First-principles data

Ag2SiO3 [P212121, #19] (+1.6% uniaxial strain parallel to [010]) was studied in PBEsol, where its harmonic average of the effective mass of holes over crystal directions equals 1.684 m0, its E_strain equals 0.286 meV per atom and its σ (uniaxial, tension positive) equals 0.579 GPa.
Within PBEsol, K2CdGe [Cmcm, #63] is found to have a lowest optical-branch frequency at the BZ center (negative for an imaginary mode) of 54.23 cm-1.
Sc6GaSi [P-6m2] was studied in PET-OMAD-S (machine-learned potential), where its volume equals 19.6 A^3/atom.
Within PBEsol, calcite-type InBO3 (-1% uniaxial strain parallel to [1-100]) is found to have a CBM effective mass of 0.44 m0.